DFT results

* orthorhombic PbPdTi (Pnma, No. 62), (101) facet: DFT-PBEsol work function 4.14 eV